Relaxed structures from a DFT study of interstitial H near the interface of GeO2 on Ge(001)

They can include metastable forms and reference structures, such as a clean host or a free molecule. Learned potentials proposed many of the starting structures, and made any amorphous part.

A periodic cell (Ge248H13O126, charge +1), relaxed in HSE06:
387
Lattice="11.3532 11.3532 0 -11.3532 11.3532 0 0.4811 -0.3806 28.5721" pbc="T T T"
H -7.023 9.287 0.045
H 4.338 9.3 0.058
O 5.005 16.193 0.13
O -6.332 16.229 0.172
O -5.567 11.923 0.558
O 5.818 11.887 0.565
O -2.776 8.234 0.805
O -8.202 14.241 0.847
O 3.156 14.181 0.835
O -2.754 19.608 0.81
H -0.182 5.435 1.032
H -0.195 16.789 1.02
Ge 2.019 7.453 1.277
Ge -1.59 9.472 1.314
Ge -4.143 12.695 1.297
Ge 7.204 12.71 1.311
Ge 2.009 18.757 1.286
Ge 1.968 13.002 1.439
Ge -1.571 20.835 1.351
Ge -1.181 4.382 1.517
Ge -7.491 9.123 1.474
Ge 3.866 9.18 1.49
Ge -9.495 12.89 1.502
Ge 4.272 15.379 1.516
Ge -1.167 15.719 1.521
Ge -3.897 7.106 1.65
Ge -6.98 15.507 1.631
Ge -3.88 18.487 1.656
Ge 0.19 8.395 2.669
Ge -8.267 11.124 2.725
Ge -2.748 11.187 2.656
Ge 3.049 11.18 2.715
Ge 8.598 11.196 2.663
Ge 0.172 14.099 2.747
Ge 0.196 19.726 2.68
Ge 0.128 2.769 2.78
Ge 2.898 5.685 2.789
Ge 5.903 14.129 2.828
Ge 2.932 16.98 2.758
Ge -5.616 8.343 2.86
Ge 5.738 8.365 2.855
Ge -5.417 14.1 2.855
Ge -2.619 5.592 3.033
Ge -2.611 16.943 3.019
Ge -1.284 12.616 4.085
Ge 10.053 12.604 4.111
Ge 1.542 4.188 4.207
Ge -9.839 9.862 4.163
Ge -4.172 9.859 4.166
Ge 1.517 9.883 4.151
Ge 7.184 9.864 4.179
Ge -6.876 12.605 4.178
Ge 4.488 12.602 4.165
Ge 1.538 15.54 4.193
Ge -4.103 4.156 4.312
Ge 4.402 6.932 4.293
Ge -1.142 7.04 4.269
Ge -4.091 15.524 4.324
Ge 4.392 18.254 4.277
Ge -1.142 18.381 4.281
Ge 3.016 14.076 5.535
Ge -2.652 2.691 5.615
Ge -8.389 8.413 5.591
Ge 2.954 8.435 5.594
Ge -2.683 8.455 5.572
Ge 0.105 11.256 5.596
Ge -2.64 14.038 5.606
Ge -8.341 14.077 5.551
Ge -2.682 19.805 5.573
Ge 0.11 22.604 5.602
Ge 0.191 5.583 5.697
Ge -5.501 11.242 5.669
Ge 5.85 11.252 5.671
Ge -5.544 16.9 5.716
Ge 0.2 16.924 5.697
Ge 5.811 16.893 5.711
Ge -1.254 4.133 7.041
Ge -4.086 7.02 7.01
Ge -6.956 9.814 7.027
Ge -1.295 9.847 7.042
Ge 4.399 9.823 7.03
Ge -9.792 12.681 6.978
Ge 1.565 12.685 6.967
Ge -1.252 15.484 7.042
Ge -4.084 18.377 7.016
Ge -1.294 21.194 7.047
Ge 1.606 7.004 7.078
Ge -4.069 12.662 7.058
Ge 7.283 12.659 7.067
Ge -6.959 15.458 7.071
Ge 4.39 15.453 7.064
Ge 1.603 18.352 7.081
Ge -2.687 5.582 8.418
Ge -5.51 8.411 8.449
Ge 0.135 8.411 8.449
Ge -8.379 11.259 8.404
Ge 2.971 11.264 8.403
Ge -2.686 16.933 8.418
Ge 0.177 2.728 8.454
Ge 3.004 5.562 8.492
Ge 5.84 8.415 8.45
Ge -2.679 11.25 8.501
Ge 8.676 11.25 8.504
Ge -5.509 14.064 8.467
Ge 0.18 14.077 8.451
Ge 5.841 14.066 8.468
Ge 3.008 16.912 8.49
Ge 0.138 19.761 8.452
Ge -4.098 4.178 9.84
Ge -9.774 9.834 9.832
Ge 1.58 9.835 9.829
Ge -6.965 12.653 9.848
Ge 4.388 12.654 9.849
Ge -4.098 15.531 9.842
Ge -1.231 1.317 9.892
Ge 1.576 4.138 9.9
Ge -6.907 6.985 9.882
Ge -1.283 6.98 9.864
Ge 4.447 6.986 9.884
Ge -4.117 9.828 9.9
Ge 7.237 9.828 9.901
Ge -1.232 12.67 9.889
Ge 1.576 15.491 9.899
Ge -1.284 18.332 9.865
Ge -2.659 2.79 11.25
Ge -2.658 14.142 11.25
Ge 0.193 -0.13 11.285
Ge 3.015 2.716 11.313
Ge 5.843 5.55 11.303
Ge -5.509 5.55 11.302
Ge 0.137 5.568 11.286
Ge -8.341 8.438 11.258
Ge -2.692 8.393 11.305
Ge 3.011 8.438 11.259
Ge 8.661 8.393 11.307
Ge -5.581 11.242 11.286
Ge 0.192 11.222 11.282
Ge 5.772 11.242 11.286
Ge 3.014 14.07 11.313
Ge 0.138 16.921 11.285
Ge 1.59 7.005 12.635
Ge -4.154 12.746 12.575
Ge 7.199 12.746 12.576
Ge 1.588 18.36 12.634
Ge 1.624 1.252 12.722
Ge 4.422 4.149 12.741
Ge -1.256 4.162 12.742
Ge -4.121 6.972 12.726
Ge 7.231 6.972 12.727
Ge -1.221 9.802 12.689
Ge 10.132 9.803 12.69
Ge 1.623 12.605 12.718
Ge -1.257 15.515 12.742
Ge 4.423 15.502 12.739
Ge -6.979 9.839 12.763
Ge 4.375 9.838 12.763
Ge -2.728 11.318 13.886
Ge 8.626 11.32 13.889
Ge 0.215 2.688 14.083
Ge 2.964 5.605 14.092
Ge -5.579 8.372 14.142
Ge 0.235 8.377 14.126
Ge 5.774 8.372 14.145
Ge 0.215 14.04 14.08
Ge -5.503 14.069 14.146
Ge 5.851 14.069 14.147
Ge 2.963 16.959 14.087
Ge 0.235 19.732 14.126
Ge -2.684 5.6 14.159
Ge -2.684 16.954 14.159
Ge -8.365 11.237 14.28
Ge 2.988 11.238 14.277
Ge -4.053 9.868 15.306
Ge 7.302 9.868 15.308
Ge -1.294 12.608 15.366
Ge 10.058 12.613 15.371
Ge 1.614 4.126 15.493
Ge 1.615 15.48 15.486
Ge -4.101 4.166 15.562
Ge -1.184 6.968 15.55
Ge 4.269 7.031 15.617
Ge -6.839 12.621 15.65
Ge 4.513 12.621 15.649
Ge -4.1 15.519 15.561
Ge -1.184 18.323 15.551
Ge 4.268 18.384 15.612
Ge 1.549 9.775 15.716
Ge 1.548 21.129 15.72
Ge -2.196 8.95 16.556
Ge 9.161 8.954 16.559
Ge -0.468 10.772 16.714
Ge 10.887 10.781 16.72
Ge -2.413 2.89 16.788
Ge -2.412 14.238 16.781
Ge 3.328 3.043 16.913
Ge -0.015 5.272 16.889
Ge 5.637 5.462 16.878
Ge -5.331 11.136 16.899
Ge 6.023 11.137 16.899
Ge 3.325 14.398 16.908
Ge -0.014 16.623 16.884
Ge 5.634 16.815 16.874
O -1.265 4.103 17.312
Ge 2.945 8.403 17.276
O -1.263 15.452 17.302
Ge 2.947 19.751 17.274
O 4.489 4.256 17.501
O 4.487 15.609 17.498
H -4.436 11.984 17.802
H 6.918 11.987 17.8
H 0.584 5.645 18.224
O -4.967 6.418 18.169
O 6.395 6.41 18.176
O -2.933 8.799 18.167
O 8.427 8.802 18.172
H 0.584 16.989 18.222
O -0.517 11.488 18.346
O -2.891 13.511 18.325
O 8.457 13.518 18.331
O 2.545 2.464 18.389
Ge -6.653 9.725 18.385
Ge 4.703 9.723 18.385
O 10.84 11.501 18.353
O 2.532 13.822 18.379
O 2.088 7.432 18.56
O 2.098 18.764 18.554
O -0.672 7.485 19.347
O -7.382 11.075 19.265
O 3.968 11.071 19.262
O -0.666 18.827 19.34
O -5.834 8.73 19.607
O 5.521 8.724 19.604
O -4.604 15.247 19.562
O 6.757 15.266 19.571
O 1.121 21.05 19.649
Ge -4.99 7.212 19.726
Ge 6.374 7.211 19.73
Ge -2.153 8.386 19.663
O 1.108 9.711 19.705
Ge -2.14 19.738 19.664
Ge 0.963 7.979 19.795
Ge -3.101 14.367 19.819
Ge 8.251 14.372 19.828
Ge 0.971 19.321 19.782
Ge -0.266 10.772 19.904
Ge 11.113 10.764 19.898
Ge 2.614 14.313 20.047
Ge 2.63 2.962 20.055
O -1.703 3.976 20.198
O -1.714 15.344 20.182
O 3.861 4.169 20.28
O 3.858 15.506 20.272
O -3.394 7.457 20.434
O 7.968 7.464 20.438
O 1.134 3.736 20.464
O -1.636 9.839 20.492
O 9.744 9.833 20.492
O 1.126 15.104 20.451
Ge -5.836 15.762 20.707
Ge 5.509 15.767 20.706
O -5.719 6.138 20.91
O 5.659 6.131 20.919
Ge -7.361 11.58 20.918
Ge 3.976 11.584 20.912
O 0.24 0.655 20.981
O 0.165 12.05 20.967
O -8.435 12.934 21.072
O 2.877 12.919 21.052
O -3.313 13.263 21.15
O 8.027 13.268 21.156
Ge -0.374 3.856 21.314
Ge -0.384 15.235 21.298
O -5.739 12.04 21.362
O 5.593 12.065 21.351
O 1.248 7.528 21.456
O 1.249 18.916 21.456
O -7.836 10.237 21.91
O 3.515 10.239 21.907
O -0.432 5.36 22.146
Ge -4.771 13.272 22.108
Ge 6.566 13.284 22.11
O -0.44 16.755 22.102
O -5.465 14.876 22.165
O 5.879 14.891 22.17
O -0.624 2.677 22.568
O -5.669 8.406 22.588
O 5.675 8.402 22.569
Ge -0.097 12.432 22.643
O -0.642 14.079 22.567
Ge -0.035 1.046 22.652
Ge 0.434 6.706 22.774
Ge 0.435 18.077 22.766
Ge -6.921 9.498 23.186
Ge 4.435 9.501 23.179
O -1.268 11.327 23.251
O 10.183 11.263 23.269
O -0.902 7.531 23.596
O 3.414 14.197 23.629
O -0.899 18.893 23.604
O 1.364 0.995 23.702
O 3.453 2.885 23.656
O -3.648 6.416 23.707
Ge 6.116 7.163 23.744
O 1.297 12.338 23.688
O -4.37 12.893 23.745
O 6.969 12.908 23.745
O -3.649 17.766 23.679
Ge -5.236 7.168 23.769
O 1.715 6.271 23.883
O 1.715 17.625 23.868
H 3.916 3.651 24.009
O 4.671 6.14 23.96
H 3.926 14.909 24.022
O 4.674 17.498 23.969
O -8.104 8.627 24.125
O 3.249 8.629 24.114
O 5.055 10.813 24.147
O -6.306 10.812 24.158
Ge 3.194 6.945 24.544
Ge 3.189 18.291 24.547
Ge 2.136 2.271 24.599
Ge -2.112 6.719 24.593
O -3.419 10.384 24.638
O 7.942 10.395 24.579
Ge -4.783 11.469 24.643
Ge 6.573 11.474 24.637
Ge 2.108 13.586 24.595
Ge -2.117 18.059 24.575
O 0.998 3.547 24.898
Ge -1.81 11.077 24.894
Ge 9.541 11.081 24.884
O 1 14.892 24.9
O -1.309 5.258 25.133
O 6.042 8.216 25.149
O -1.32 16.589 25.094
O -5.312 8.22 25.175
O -0.88 9.786 25.584
O 10.398 9.793 25.672
H -1.815 12.339 25.731
H 9.524 12.371 25.678
Ge -0.111 4.316 25.982
O -2.618 7.626 26.013
O 2.796 12.866 26.026
Ge -0.125 15.658 25.964
O -2.628 18.949 26.004
O -8.531 12.93 26.064
O 3.084 6.702 26.275
O -4.96 12.028 26.292
O 6.437 12.018 26.291
O 3.07 18.049 26.276
O -9.694 10.245 26.449
Ge -4.252 8.005 26.522
Ge 7.095 8.003 26.501
O 1.703 10.189 26.486
O -0.962 3.017 26.8
O -0.984 14.366 26.784
O 0.467 7.737 26.933
Ge 0.181 9.45 26.895
O 0.483 19.113 26.935
Ge 0.168 20.814 26.922
Ge -8.691 11.506 27.042
Ge 2.665 11.501 27.078
O 0.88 5.101 27.205
O 0.82 16.476 27.197
O -4.945 6.608 27.29
O 6.398 6.601 27.266
Ge 1.741 6.631 27.416
Ge 1.73 17.97 27.419
O -4.461 9.446 27.49
O 6.899 9.438 27.472
O -7.168 10.785 27.48
O 4.208 10.775 27.457
Ge -5.419 10.921 27.542
Ge 5.944 10.923 27.541
O -3.25 4.329 27.664
O -3.262 15.673 27.664
Ge -2 3.221 28.205
Ge -1.995 14.576 28.205
Ge -4.406 5.404 28.435
O -0.525 9.908 28.43
Ge -4.372 16.793 28.426
H 3.442 2.705 28.49
O 1.798 11.992 28.51
O -9.534 12.112 28.462
O -2.739 13.009 28.535
O 8.633 13.004 28.549
O -0.436 21.281 28.496

A periodic cell (Ge248H13O126, net moment 1 μB), relaxed in HSE06:
387
Lattice="11.3532 11.3532 0 -11.3532 11.3532 0 0.4811 -0.3806 28.5721" pbc="T T T"
H 2.777 3.144 0.08
H -7.038 9.277 0.055
H 4.337 9.305 0.06
O 4.998 16.195 0.146
O 5.052 5.076 0.166
O -5.494 11.87 0.595
O 5.796 11.915 0.583
O -7.928 14.203 0.725
O -2.776 8.231 0.824
O -2.717 19.66 0.828
O 3.156 14.18 0.853
H -0.169 16.788 1.042
H -0.182 5.38 1.058
Ge 2.027 7.43 1.297
Ge -1.589 9.469 1.332
Ge -4.117 12.72 1.321
Ge 7.198 12.716 1.331
Ge 2.009 18.761 1.299
Ge -1.536 20.889 1.37
Ge -7.507 9.131 1.486
Ge 3.867 9.169 1.493
Ge -10.217 12.215 1.496
Ge 1.967 13.003 1.459
Ge 4.269 15.382 1.534
Ge -6.976 15.486 1.488
Ge -1.155 15.726 1.536
Ge -1.193 4.342 1.554
Ge -3.843 18.525 1.647
Ge -3.906 7.107 1.665
Ge 2.935 5.626 2.745
Ge 0.191 8.383 2.672
Ge -8.357 11.12 2.686
Ge -2.739 11.193 2.668
Ge 3.05 11.171 2.72
Ge 8.599 11.215 2.695
Ge 0.21 19.745 2.699
Ge 0.1 2.692 2.781
Ge 0.17 14.099 2.765
Ge 5.901 14.134 2.848
Ge -5.433 14.153 2.81
Ge 2.926 16.983 2.771
Ge -5.628 8.352 2.862
Ge 5.743 8.354 2.856
Ge -2.627 5.587 3.041
Ge -2.612 16.954 3.022
Ge -6.908 12.624 4.089
Ge -1.279 12.61 4.101
Ge 1.542 4.157 4.152
Ge -9.812 9.834 4.204
Ge -4.178 9.865 4.166
Ge 1.516 9.872 4.154
Ge 7.177 9.859 4.181
Ge 4.484 12.599 4.173
Ge 10.011 12.63 4.169
Ge 1.537 15.541 4.207
Ge -4.108 4.158 4.334
Ge 4.393 6.904 4.269
Ge -1.146 7.033 4.274
Ge -4.095 15.52 4.31
Ge 4.388 18.26 4.288
Ge -1.142 18.387 4.28
Ge -8.35 14.065 5.518
Ge 3.013 14.072 5.544
Ge 2.956 8.413 5.582
Ge -2.69 8.454 5.569
Ge 0.109 11.248 5.602
Ge -5.54 11.264 5.623
Ge -2.648 14.039 5.603
Ge 2.959 19.747 5.63
Ge -2.686 19.803 5.578
Ge 0.098 22.59 5.602
Ge 0.197 5.553 5.666
Ge 5.845 11.246 5.678
Ge 8.668 14.043 5.664
Ge -5.547 16.893 5.707
Ge 0.193 16.927 5.703
Ge 5.801 16.895 5.72
Ge -1.255 4.136 7.045
Ge -4.09 7.021 7.012
Ge -6.953 9.822 7.021
Ge -1.299 9.841 7.041
Ge 4.391 9.809 7.025
Ge -9.796 12.675 6.963
Ge -4.091 12.656 7.036
Ge 1.563 12.679 6.974
Ge -6.971 15.445 7.049
Ge -1.259 15.481 7.04
Ge -4.091 18.369 7.012
Ge 1.597 6.985 7.061
Ge 7.257 12.652 7.095
Ge 4.385 15.45 7.074
Ge 1.598 18.335 7.104
Ge -1.298 21.189 7.054
Ge 0.178 2.722 8.447
Ge -2.688 5.584 8.419
Ge -5.511 8.418 8.446
Ge 0.133 8.399 8.439
Ge 5.836 8.407 8.449
Ge -8.385 11.259 8.398
Ge 2.968 11.254 8.404
Ge -2.693 16.928 8.417
Ge 3.001 5.552 8.479
Ge -2.693 11.25 8.487
Ge 8.669 11.242 8.511
Ge -5.519 14.06 8.455
Ge 0.175 14.074 8.451
Ge 5.823 14.062 8.486
Ge 3.001 16.899 8.506
Ge 0.129 19.755 8.461
Ge -4.101 4.177 9.841
Ge -9.776 9.832 9.829
Ge 1.573 9.825 9.825
Ge -6.97 12.65 9.843
Ge -4.106 15.524 9.835
Ge -1.233 1.314 9.888
Ge 1.574 4.133 9.895
Ge -6.909 6.986 9.879
Ge -1.286 6.98 9.865
Ge 4.439 6.977 9.877
Ge -4.118 9.828 9.899
Ge 7.23 9.819 9.905
Ge 4.374 12.646 9.859
Ge -1.242 12.665 9.881
Ge 1.569 15.479 9.909
Ge -1.291 18.325 9.869
Ge -2.661 2.786 11.248
Ge -2.665 14.137 11.245
Ge 0.191 -0.133 11.282
Ge 3.013 2.714 11.31
Ge 5.838 5.544 11.298
Ge -5.512 5.55 11.3
Ge 0.136 5.564 11.282
Ge -8.344 8.435 11.257
Ge -2.693 8.394 11.306
Ge 3.007 8.431 11.255
Ge 8.655 8.386 11.31
Ge -5.585 11.24 11.281
Ge 0.184 11.217 11.276
Ge 5.767 11.236 11.288
Ge 3.004 14.06 11.324
Ge 0.131 16.914 11.289
Ge 1.586 7.001 12.633
Ge -4.158 12.742 12.573
Ge 7.196 12.742 12.573
Ge 1.586 18.355 12.632
Ge 1.622 1.25 12.717
Ge 4.42 4.145 12.739
Ge -1.258 4.159 12.739
Ge -4.124 6.971 12.724
Ge 7.224 6.964 12.727
Ge -1.224 9.801 12.69
Ge 10.129 9.799 12.687
Ge 1.612 12.595 12.723
Ge -1.263 15.508 12.741
Ge 4.42 15.5 12.738
Ge -6.981 9.836 12.761
Ge 4.368 9.831 12.763
Ge -2.731 11.316 13.887
Ge 8.622 11.315 13.885
Ge 0.213 2.685 14.079
Ge 2.961 5.602 14.088
Ge -5.581 8.37 14.141
Ge 0.233 8.376 14.125
Ge 5.769 8.366 14.143
Ge 0.207 14.035 14.083
Ge -5.504 14.066 14.145
Ge 5.849 14.067 14.143
Ge 2.961 16.955 14.088
Ge 0.233 19.728 14.124
Ge -2.686 5.598 14.155
Ge -2.689 16.947 14.158
Ge -8.366 11.236 14.274
Ge 2.983 11.23 14.279
Ge -4.054 9.864 15.307
Ge 7.297 9.863 15.304
Ge -1.301 12.607 15.372
Ge 10.057 12.607 15.366
Ge 1.614 4.122 15.488
Ge -1.187 6.966 15.547
Ge 1.612 15.474 15.488
Ge -1.187 18.316 15.546
Ge -4.101 4.163 15.559
Ge 4.264 7.027 15.617
Ge -6.84 12.618 15.646
Ge 4.511 12.618 15.644
Ge -4.103 15.513 15.564
Ge 4.268 18.381 15.612
Ge 1.546 9.77 15.722
Ge 1.548 21.128 15.713
Ge -2.195 8.947 16.557
Ge 9.156 8.945 16.553
Ge -0.471 10.773 16.716
Ge 10.882 10.77 16.71
Ge -2.41 2.886 16.783
Ge -2.414 14.237 16.791
Ge 3.327 3.039 16.909
Ge -0.014 5.271 16.881
Ge 5.632 5.457 16.874
Ge -5.329 11.137 16.898
Ge 6.021 11.136 16.896
Ge 3.326 14.394 16.908
Ge -0.016 16.622 16.883
Ge 5.636 16.812 16.873
O -1.26 4.099 17.307
Ge 2.945 8.398 17.28
O -1.263 15.45 17.311
Ge 2.95 19.758 17.268
O 4.484 4.253 17.503
O 4.486 15.608 17.497
H -4.433 11.988 17.798
H 6.917 11.986 17.796
H 0.585 5.65 18.215
O -4.958 6.41 18.169
O 6.393 6.409 18.168
O -2.925 8.794 18.172
O 8.425 8.794 18.168
H 0.584 16.998 18.218
O -0.527 11.494 18.347
O 10.824 11.486 18.343
O -2.892 13.514 18.337
O 8.464 13.518 18.33
O 2.545 2.453 18.381
Ge -6.646 9.722 18.384
Ge 4.702 9.725 18.384
O 2.544 13.814 18.383
O 2.1 7.425 18.573
O 2.091 18.79 18.553
O -7.38 11.063 19.269
O 3.972 11.071 19.267
O -0.661 7.48 19.354
O -0.665 18.838 19.351
O -5.826 8.723 19.603
O 5.525 8.726 19.599
O -4.602 15.253 19.571
O 6.75 15.254 19.565
Ge -4.98 7.206 19.726
Ge 6.366 7.206 19.724
Ge -2.141 8.381 19.667
O 1.112 9.714 19.671
Ge -2.149 19.734 19.664
O 1.106 21.072 19.696
Ge 0.972 7.984 19.8
Ge -3.102 14.371 19.832
Ge 8.255 14.377 19.823
Ge 0.971 19.339 19.79
Ge -0.259 10.774 19.901
Ge 11.081 10.773 19.902
Ge 2.618 2.946 20.049
Ge 2.623 14.31 20.05
O -1.714 4.005 20.188
O -1.714 15.347 20.194
O 3.86 4.138 20.284
O 3.859 15.511 20.277
O 1.125 3.738 20.432
O 7.962 7.45 20.432
O -3.386 7.454 20.436
O 1.126 15.09 20.445
O -1.624 9.836 20.494
O 9.716 9.835 20.494
Ge -5.842 15.759 20.711
Ge 5.513 15.761 20.708
O -5.708 6.132 20.91
O 5.633 6.132 20.905
Ge -7.369 11.575 20.92
Ge 3.993 11.584 20.918
O 0.155 0.699 20.963
O 0.193 12.039 20.97
O -8.481 12.901 21.052
O 2.899 12.924 21.062
O -3.318 13.268 21.163
O 8.046 13.274 21.153
Ge -0.375 3.89 21.294
O -5.756 12.074 21.349
O 5.614 12.065 21.341
Ge -0.377 15.229 21.303
O 1.277 18.897 21.448
O 1.256 7.58 21.472
O -7.819 10.23 21.917
O 3.529 10.243 21.915
O -0.411 5.409 22.098
Ge -4.777 13.282 22.121
Ge 6.586 13.28 22.11
O -0.417 16.744 22.115
O -5.461 14.891 22.178
O 5.891 14.884 22.169
Ge -0.092 1.086 22.64
O -0.626 2.737 22.566
O -5.658 8.398 22.59
O 5.684 8.407 22.567
Ge -0.071 12.426 22.646
O -0.643 14.064 22.562
Ge 0.451 6.729 22.782
Ge 0.462 18.072 22.764
Ge -6.902 9.495 23.195
Ge 4.452 9.509 23.189
O -1.223 11.305 23.256
O 10.09 11.346 23.265
O 3.379 2.913 23.562
O -0.888 7.535 23.615
O -0.869 18.907 23.579
O 1.311 0.992 23.674
O -3.631 6.413 23.707
O 1.328 12.357 23.685
O 7.002 12.904 23.742
O 3.425 14.227 23.65
O -3.627 17.796 23.696
Ge -5.218 7.165 23.776
Ge 6.136 7.189 23.764
O -4.38 12.902 23.756
O 1.74 6.278 23.873
O 1.739 17.623 23.868
H 3.914 3.604 23.963
O 4.699 6.162 23.987
H 3.934 14.94 24.047
O 4.69 17.496 23.981
O -8.09 8.627 24.131
O 3.269 8.64 24.131
O 5.077 10.835 24.133
O -6.285 10.815 24.154
Ge 2.128 2.249 24.564
Ge -2.099 6.711 24.605
Ge 3.21 6.953 24.56
O -3.402 10.39 24.61
Ge 2.114 13.612 24.607
Ge -2.087 18.102 24.574
Ge 3.206 18.292 24.56
O 7.959 10.415 24.672
Ge -4.769 11.471 24.659
Ge 6.586 11.492 24.661
O 1.003 3.519 24.936
Ge -1.797 11.075 24.892
Ge 9.563 11.121 24.917
O 0.989 14.908 24.889
O -1.287 5.247 25.119
O 6.073 8.281 25.138
O -1.312 16.63 25.116
O -5.292 8.222 25.174
O -0.896 9.78 25.61
O 10.537 9.863 25.608
H -1.802 12.348 25.713
H 9.55 12.394 25.736
O -8.443 12.859 25.937
Ge -0.108 4.307 26.003
O -2.613 7.605 26.028
O 2.788 12.897 26.045
Ge -0.12 15.677 25.973
O -2.567 19.068 25.961
O 3.088 6.703 26.285
O -4.911 12.02 26.31
O 6.401 12.066 26.299
O 3.076 18.051 26.286
Ge -4.247 7.999 26.533
Ge 7.152 8.089 26.476
O 1.685 10.227 26.477
O -9.596 10.212 26.579
O -0.978 3.023 26.818
O -0.972 14.378 26.785
O 0.489 7.748 26.927
Ge 0.184 9.457 26.908
O 0.486 19.125 26.942
Ge 0.215 20.836 26.927
Ge 2.656 11.523 27.09
Ge -8.632 11.561 27.069
O 0.872 5.112 27.218
O 6.505 6.652 27.199
O 0.832 16.486 27.202
O -4.951 6.601 27.288
Ge 1.749 6.634 27.435
Ge 1.735 17.985 27.434
O -4.443 9.44 27.492
O 6.918 9.498 27.474
O -7.126 10.801 27.502
O 4.198 10.788 27.457
Ge -5.386 10.93 27.573
Ge 5.933 10.963 27.555
O -3.26 4.33 27.675
O -3.229 15.694 27.677
Ge -2.012 3.225 28.228
Ge -1.976 14.586 28.215
Ge -4.413 5.408 28.448
O -0.514 9.904 28.448
O -9.477 12.337 28.39
Ge -4.309 16.87 28.404
O 1.792 12.004 28.525
O -2.714 13.018 28.545
O -0.458 21.318 28.471
O 8.611 13.004 28.555
